Simulation summary

crystal, theory, remark, ΔrH(298 K) [eV]
"process that consumes TiI4(g) and 3 Si2H6(g) to deposit TiSi2(s) and evolve SiI4(g), 3 H2(g) and 3 SiH4(g)", CCSD(T) with measured sublimation enthalpies and rev-vdW-DF2's formation energy of the solid, -, -1.26
W(C6H6)2 (g) + 18 CH3CH2OH (g) = W (s) + 18 CH3CHO (g) + 12 CH4 (g), ωB97M-V with measured sublimation enthalpies, this method missed its lab check, -0.84
reaction NiCp(NO)(g) + 5/2 H2(g) → Ni(s) + 5/2 C2H4(g) + NO(g), ωB97M-V with measured sublimation enthalpies, this method missed its lab check, -0.64
reaction Rh(EtCp)(CO)2(g) + 0.1786 CH3CH2OH(g) → Rh(s) + 5/7 cyclo[C(CHCH3)CHCHCHCH](g) + 2.179 CH2CO(g), CCSD(T) with measured sublimation enthalpies, -, 3.04